Simulation summary

Mo4S3Te2Se3 (space group Pm)
functional: GLLB-SC
hole effective mass mh* harmonically averaged over directions: 1.216 m₀

Sc3In2Ga3BAl3N12 (space group No. 143)
functional: r2SCAN+D3(BJ)-ATM
hole effective mass mh* harmonically averaged over directions: 0.787 m₀
mixing enthalpy with respect to P31m Sc3Ga5BAl3N12 and P31m Sc3In5BAl3N12: -15.62 meV per atom

SnSSe (space group No. 8), sheet, layer count 1
functional: PBE+rVV10L
hole effective mass mh* harmonically averaged over directions: 0.423 m₀

PtSn2SSe5 (space group No. 8), sheet, layer count 1
functional: PBE
hole effective mass mh* harmonically averaged over directions: 0.620 m₀

Zn5S2Se2Te (space group No. 119)
functional: AM05
remark: doubtful
hole effective mass mh* harmonically averaged over directions: 0.527 m₀

Al5P3Sb2 (space group No. 8)
functional: r²SCAN
hole effective mass mh* harmonically averaged over directions: 0.319 m₀

Mg4SiGe3N8 (space group P1)
functional: LDA
remark: doubtful
hole effective mass mh* harmonically averaged over directions: 1.753 m₀

cadmium(II) chloride (space group No. 115)
functional: r2SCAN+D3(BJ)
hole effective mass mh* harmonically averaged over directions: 1.066 m₀

Sn3ZnO4 (space group Pmm2)
functional: PBE+D3(BJ)
hole effective mass mh* harmonically averaged over directions: 0.678 m₀
G_Hill: 19.07 GPa
E_VRH: 47.77 GPa
Poisson's ratio (Voigt–Reuss–Hill average): 0.252

InAl2Ga3N6 (space group No. 157)
functional: r2SCAN+rVV10
hole effective mass mh* harmonically averaged over directions: 0.528 m₀
G_Hill: 107.1 GPa
E_VRH: 271.4 GPa
highest phonon frequency at q = 0 for the cell used in the calculation: 753.9 cm⁻¹
Poisson's ratio (Voigt–Reuss–Hill average): 0.267
empirical Vickers hardness estimate: 16.17 GPa

titanic chloride (space group No. 15)
functional: PBE+D3(BJ)
remark: doubtful
hole effective mass mh* harmonically averaged over directions: 1.443 m₀

3R-molybdenum diselenide, sheet, N = 2 layers
functional: LDA
hole effective mass mh* harmonically averaged over directions: 1.464 m₀

Bi2CaO6 (space group No. 31)
functional: r²SCAN
hole effective mass mh* harmonically averaged over directions: 3.308 m₀

ScGaIn2O6 (space group R3)
functional: LDA
remark: doubtful
hole effective mass mh* harmonically averaged over directions: 1.951 m₀

PtSnS2Se2 (space group No. 6), sheet, N = 3 layers
functional: PBE
hole effective mass mh* harmonically averaged over directions: 0.709 m₀

CdTeMoO6 (space group No. 113)
functional: PBE+D3(BJ)
hole effective mass mh* harmonically averaged over directions: 1.846 m₀